Calculated properties

non-crystalline InGaZnO4, Ga atom (bonded to 4 O at 1.85 to 1.86 Å), undefected host, quenched structure no. 2 / r2SCAN with semicore states (remark: such values missed their lab check; a learned potential made the glass) / ⁷¹Ga C_Q: 22.5 MHz
amorphous Ga2O3, Ga atom (bonded to 4 O; 2.68 Å from the defect) at interstitial H (charge -1; as H on metal; nearest metals Ga at 1.5 Å, Ga at 2.7 Å, Ga at 2.9 Å, Ga at 3.1 Å and Ga at 3.4 Å) / HSE06 on r2SCAN geometries (remark: such values missed their lab check; a learned potential made the glass; usually not the lowest form at this charge) / ⁷¹Ga C_Q: 23.2 MHz